Computed values

| Formula | Symmetry | Theory | Theoretical band gap [eV] |
|---|---|---|---|
| tetragonal Ti3Ag2Ga | P4/mmm | SG4 | 0.00 |